DFT results

Q: What does PBEsol ΔSCF on r²SCAN+rVV10 geometries give for a surface Hf atom (bonded to 6 O, and to F of the adsorbate; 0.9 Å below the adsorbate-free surface's top heavy atom) beside intact adsorbed ClF3 on bare, unpassivated (-111) surface of the monoclinic polymorph of HfO2 (coverage 0.76 per nm²) (remark: its lab check passed, but had no case like this; at best metastable, as a reacted form is lower; less sure for a transition metal in a compound)?
A: The Hf 4f7/2 binding energy shift relative to the substrate peak is -0.04 eV.